Computed values

According to ωB97M-V//ωB97X-D3(BJ), gaseous FeCpEt(CO)2 (name: dicarbonyl(cyclopentadienyl)(ethyl)iron) has a Fe 3d contribution to the orbital occupied by the extra electron at the optimized anion geometry of 55 %, a C 2p contribution to the orbital occupied by the extra electron at the optimized anion geometry of 25 %, a C 2s contribution to the orbital occupied by the extra electron at the optimized anion geometry of 11 %, an O 2p contribution to the orbital occupied by the extra electron at the optimized anion geometry of 5 % and a r.m.s. radius of the attached electron's orbital in the geometry-optimised anion of 1.7 angstrom.